* niobium disulfide (NbS2) (R-3m), ε_biax = -1.5% in the (0001) plane, all other strains zero: GFN1-xTB (tight binding) electronic density of states near the Fermi level (within about 0.2 eV) 1.035 states/eV per atom, mean magnitude of the group velocity on the Fermi surface 2.140 10⁵ m/s, strain energy 2.085 meV per atom, mean biaxial stress (tension positive) -1.718 GPa
* TiAg3 (P6_3/mmc), +1% (0001) biaxial strain: optB88-vdW electronic density of states near the Fermi level (within about 0.2 eV) 1.025 states/eV per atom, spin polarization ratio near the Fermi energy 25.54 %, largest single-site spin moment (m_max) 0.783 Bohr magnetons
* Sr2PtPd3 (R-3m): r²SCAN+SOC electronic density of states near the Fermi level (within about 0.2 eV) 0.467 states/eV per atom
* Au3Cu (I4/mmm): optB88-vdW electronic density of states near the Fermi level (within about 0.2 eV) 0.288 states/eV per atom, mean magnitude of the group velocity on the Fermi surface 11.25 10⁵ m/s
* Ag6InSn (Fm-3m): rev-vdW-DF2 electronic density of states near the Fermi level (within about 0.2 eV) 0.301 states/eV per atom
* ordered Hf0.5Ti0.5Te3 (Pm): rVV10 electronic density of states near the Fermi level (within about 0.2 eV) 0.339 states/eV per atom, Hill shear modulus 15.37 GPa, E_VRH 40.21 GPa, ν_H 0.308
* ZrRuRhGa (F-43m): hybrid DFT (HSE06) electronic density of states near the Fermi level (within about 0.2 eV) 0.039 states/eV per atom, Hill shear modulus 113.0 GPa, E_VRH 287.8 GPa, C11 361.7 GPa, C12 137.4 GPa, C44 113.5 GPa
* ordered In0.5Ga0.5Bi (P3m1): DFT (LDA) electronic density of states near the Fermi level (within about 0.2 eV) 0.080 states/eV per atom
* ZrPtRuZn (F-43m): optB88-vdW electronic density of states near the Fermi level (within about 0.2 eV) 0.175 states/eV per atom, mean magnitude of the group velocity on the Fermi surface 4.773 10⁵ m/s
* PdPt2Sb2 (R-3m), +1% uniaxial strain along [1-100]: hybrid DFT (HSE06) electronic density of states near the Fermi level (within about 0.2 eV) 0.320 states/eV per atom, strain energy 0.345 meV per atom, uniaxial normal stress (compression negative) 0.630 GPa
* TaTi2 (Cmmm): BLYP electronic density of states near the Fermi level (within about 0.2 eV) 2.034 states/eV per atom
* Cu3Au-type VPt3, +1.5% [001] uniaxial strain: HISS electronic density of states near the Fermi level (within about 0.2 eV) 0.346 states/eV per atom, spin polarization ratio near the Fermi energy 49.68 %, largest single-site spin moment (m_max) 1.996 Bohr magnetons, strain energy 3.051 meV per atom, uniaxial normal stress (compression negative) 4.289 GPa; vs measured: unstrained VPt3 (phase not stated): ordered moment 1 μB (for V, 1.7 K, atomically ordered)